Calculated properties

- willemite-II silicon nitride, +1.5% biaxial strain in the (001) plane, other dimensions held: PBE0@PBE calculated band gap 6.11 eV; vs measured: unstrained Si3N4 (amorphous): band gap = 5.0 eV (298 K)
- BeCd5S3Te3 (Cm), -2.4% biaxial strain in the (001) plane: r²SCAN calculated band gap 1.15 eV
- KPH (P1), -3% uniaxial strain along [100]: CAM-B3LYP calculated band gap 5.34 eV
- BiCd2Cl (R3m): GGA-PBEsol calculated band gap 0.00 eV
- ZnHg2MgTe4 (I-4), on the lattice of CdHg2ZnTe4: HSE calculated band gap 1.21 eV
- CoGeF4 (C2/c): PBE0 calculated band gap 5.27 eV
- B2PSb (P3m1): HSE12s calculated band gap 0.58 eV
- SnTaZrTe6 (Cm): HSE calculated band gap 0.00 eV